First-principles data

Calculations on monoclinic GaSrBaGeN (P2<sub>1</sub>/m) with r2SCAN+rVV10 yield a rms displacement at 298 K (Ga, a) of 0.089 Å, a rms displacement at 298 K (Ga, b) of 0.090 Å, a rms displacement at 298 K (Ga, c) of 0.105 Å, a rms displacement at 298 K (Ge, a) of 0.097 Å, a rms displacement at 298 K (Ge, b) of 0.086 Å and a rms displacement at 298 K (Ge, c) of 0.116 Å. Calculations on monoclinic NaErPO<sub>4</sub>F (C2/m) with r2SCAN meta-GGA yield a rms displacement at 298 K (F, a) of 0.077 Å, a rms displacement at 298 K (F, b) of 0.129 Å and a rms displacement at 298 K (F, c) of 0.086 Å. With r2SCAN+rVV10, we obtain for SrThBr6 (Pmma) a rms displacement at 298 K (Sr, a) of 0.109 Å, a rms displacement at 298 K (Sr, b) of 0.112 Å, a rms displacement at 298 K (Sr, c) of 0.144 Å, a rms displacement at 298 K (Th, a) of 0.099 Å, a rms displacement at 298 K (Th, b) of 0.088 Å and a rms displacement at 298 K (Th, c) of 0.153 Å. Calculations on orthorhombic TaLi<sub>4</sub>N<sub>3</sub> (Ibca) with r2SCAN meta-GGA yield a rms displacement at 298 K (N, a) of 0.077 Å, a rms displacement at 298 K (N, b) of 0.076 Å and a rms displacement at 298 K (N, c) of 0.076 Å. Calculations on monoclinic Ru<sub>2</sub>Sb<sub>3</sub>P (Pm) with r2SCAN meta-GGA yield a rms displacement at 298 K (P, a) of 0.066 Å, a rms displacement at 298 K (P, b) of 0.069 Å and a rms displacement at 298 K (P, c) of 0.068 Å. Calculations on Rb2NaVF6 (R-3m) with r2SCAN+U yield a rms displacement at 298 K (F, c) of 0.127 Å and a rms displacement at 298 K (F, perpendicular to c) of 0.124 Å. With r2SCAN meta-GGA, we obtain for LiAlSiO4·H2O (Pna21) a rms displacement at 298 K (Li, a) of 0.130 Å, a rms displacement at 298 K (Li, b) of 0.113 Å, a rms displacement at 298 K (Li, c) of 0.102 Å, a rms displacement at 298 K (Al, a) of 0.074 Å, a rms displacement at 298 K (Al, b) of 0.076 Å and a rms displacement at 298 K (Al, c) of 0.073 Å. With r2SCAN meta-GGA, we obtain for monoclinic Ti<sub>2</sub>BaF<sub>10</sub> (C2/c) a rms displacement at 298 K (Ba, a) of 0.101 Å, a rms displacement at 298 K (Ba, b) of 0.096 Å, a rms displacement at 298 K (Ba, c) of 0.106 Å, a rms displacement at 298 K (Ti, a) of 0.088 Å, a rms displacement at 298 K (Ti, b) of 0.087 Å and a rms displacement at 298 K (Ti, c) of 0.095 Å.